RPBE run on diffusive transport of chlorine along the Σ3[1-10](112) symmetric tilt GB in tungsten (bcc) (remark: the same calculation in r2SCAN missed its lab check) finished: Cl_W–V_W pair migration barrier along [11-1] = 2.50 eV